DFT results

decomposition of the RuI adsorbate to Ru and I adatoms on ruthenium (0001) | optB88-vdW//rev-vdW-DF2 (remark: this method puts whole depositions too far uphill; a pose with a barely broken bond is lower) | reaction energy at infinite separation of the adsorbed species -0.49 eV